Calculated properties

crystal & symmetry & case & functional & remark & quadrupole coupling eQVzz/h of ¹¹B [MHz] & net spin on the atom (in its Voronoi cell) [electrons] \\
\hline
h-boron nitride & P6$_3$/mmc, No. 194 & vacancy on the B sublattice (VB), at the measured lattice, charge 0, spin 1/2, about C2v symmetry, nucleus: B with 3 N at 1.41 to 1.46 Å, 2.96 Å from the atom with the most spin, mean of 2 alike & r²SCAN on HSE06 geometries & may be spin-contaminated & 3.50 & -0.001 \\